triclinic MnP<sub>2</sub>O<sub>7</sub> (P-1, #2) / r²SCAN+U / mean electron mass 6.20 m_e
rhombohedral Np<sub>3</sub>PtTl<sub>2</sub>O<sub>12</sub> (R-3m, #166) / r2SCAN meta-GGA / mean electron mass 2.30 m_e
Rb2MnP2S6 (P21/c) / r²SCAN+rVV10 / mean electron mass 6.80 m_e
monoclinic FeTl<sub>3</sub>Na<sub>3</sub>O<sub>8</sub> (C2/m, #12) / r2SCAN meta-GGA / mean electron mass 0.49 m_e